{"compound": "rutile TiO2 with 2 Al for Ti and 1 O vacancy in 16 formula units", "system": "lowest arrangement found, (110) film clamped to the lattice of SnO2, space group P1", "method": "GGA-PBEsol", "remark": "not checked against measurements; the rutile cell can't hold a distortion that may lower it; for one orientation of the dopants", "calculated band gap E_g [eV]": 2.24}